DFT results

KFeRhCl6 in P312, no. 149 by r2SCAN+U+rVV10 => nearest-neighbour Rh–Cl distance 2.35 Å, nearest-neighbour Fe–Cl distance 2.48 Å, nearest-neighbour K–Cl distance 3.07 Å
NaTcCl5 in C2/c, no. 15 by r2SCAN+rVV10 => EFG V_zz (Na) -0.90 ×10²¹ V/m², EFG asymmetry parameter η at the Na site 0.53, magnitude of C_Q(Na) 2.25 MHz, highest-frequency Na NQR line 1.18 MHz, EFG V_zz (Tc) 11.8 ×10²¹ V/m², EFG asymmetry parameter η at the Tc site 0.35
BiNiTeO6 in P-31c, no. 163 by r2SCAN+U => magnitude of C_Q(O) 7.11 MHz, highest-frequency O NQR line 2.01 MHz
ZrFeRuSn in F-43m by r2SCAN => nearest-neighbour Fe–Sn distance 2.78 Å, nearest-neighbour Zr–Ru distance 2.78 Å
Zr2ZnGa3 in Fmmm by r2SCAN => EFG V_zz (Zn) 2.94 ×10²¹ V/m², EFG asymmetry parameter η at the Zn site 0.02, magnitude of C_Q(Zn) 8.69 MHz, highest-frequency Zn NQR line 2.61 MHz
Hf3Zr3CoAs2 in P-62m, no. 189 by r2SCAN => 5d orbital population per Hf atom (occupied states) 3.1, occupied Hf 5d band center relative to the Fermi level -1.91 eV, 4d orbital population per Zr atom (occupied states) 3.1, occupied Zr 4d band center relative to the Fermi level -1.89 eV, 3d orbital population per Co atom (occupied states) 7.8, occupied Co 3d band center relative to the Fermi level -2.06 eV
Y2CuSn2 in C2/m by r2SCAN => incompressibility 77 GPa
cubic perovskite CsHgF3 in Pm-3m, no. 221 by r2SCAN => nearest-neighbour Hg–F distance 2.29 Å, nearest-neighbour Cs–F distance 3.24 Å